DFT results

Compound & System & Method & Remark & Segregation energy from the fifth atomic layer to the top atomic layer, with that site's H gone to the gas as ½ H2 (negative if favourable) [eV] \\
\hline
4H-SiC(000-1) surface covered with H atoms & neutral S atom on C's site, cell area 0.98 nm² & rev-vdW-DF2//r²SCAN+rVV10 & r2SCAN+rVV10 missed its lab check; a state is metallic, and so sensitive to the k-mesh & -2.36 \\
4H-SiC(0001) surface covered with H atoms & neutral N atom on Si's site, cell area 0.98 nm² & HSE06-D3(BJ)//r²SCAN+rVV10 & r2SCAN+rVV10 missed its lab check; the dopant has lost some of that site's bonds & -1.99 \\